DFT results

Formula	System	Theory	Remark	Core-level Zr 3d5/2 binding-energy shift (relative to Zr bonded to 4 N in gaseous Zr(NMe2)4) [eV]
surface-hydroxylated m-ZrO$_2$(-111) (4.5 OH_br/nm²)	Zr atom (in C2H7NOZr; bonded to O and N, and to 3 O of the surface) of the adsorbed product of the step (O)2Zr(NMe2)2* + H2O → (O)2Zr(NMe2)(OH)* + HNMe2 (earlier: Zr(NMe2)4 binds at O-H and loses NMe2 as HNMe2, then the grafted group loses NMe2 as HNMe2 to another O-H), adsorbate coverage of 0.75 per nm²	HSE06 ΔSCF on r²SCAN+rVV10 geometries	not checked against measurements; the product may have lower forms; less sure for a transition metal in a compound	0.52